Simulation summary

Crystal & Symmetry & Functional & Remark & Relative change in magnetic moment per unit volumetric strain, (dM/M)/(dV/V) & Bulk modulus B [GPa] \\
\hline
MnVCaP₂ & I4̄m2, No. 119 & DFT-r2SCAN & - & 0.85 & 56.1 \\
V₂BaAs₂ & I4/mmm, No. 139 & DFT-r2SCAN & - & 1.75 & 61.0 \\
In₃WTi₄ & P4/mmm, No. 123 & DFT-r2SCAN & - & 8.64 & 109 \\
WNb₂TaSe₈ & Imm2, No. 44 & r2SCAN+rVV10 & - & 2.32 & 35.4 \\
CoHo₂Ge₂ & C2/m, No. 12 & DFT-r2SCAN & 4f moments left out & 1.59 & 98.7 \\
FeV₆Ge & Pm3̄, No. 200 & DFT-r2SCAN & - & 4.47 & 186 \\
TiLaSb₂ & P4/nmm, No. 129 & r2SCAN+rVV10 & - & 0.60 & 73.2 \\
RhMoV₂ & Cmcm, No. 63 & DFT-r2SCAN & - & 4.59 & 229 \\
Al₃Sc₁₂Y & P4/mmm, No. 123 & DFT-r2SCAN & - & 1.23 & 59.9 \\
Au₂PtPd₉ & P4/mmm, No. 123 & DFT-r2SCAN & - & 2.52 & 183 \\
NiBaSe₂ & P4/nmm, No. 129 & DFT-r2SCAN & - & 2.87 & 42.5 \\
ZnFe₈Sc₃ & R3m, No. 160 & DFT-r2SCAN & - & 0.87 & 120 \\
Co₉Mg₂Ca & R3̄m, No. 166 & DFT-r2SCAN & - & 0.48 & 118 \\
AlPtSc₄ & F4̄3m, No. 216 & DFT-r2SCAN & - & 0.10 & 84.5 \\
Fe₂ScBC & Cmcm, No. 63 & DFT-r2SCAN & - & 1.83 & 183 \\
Nb₅Ta₂Ti & I4/mmm, No. 139 & DFT-r2SCAN & - & 10.6 & 166 \\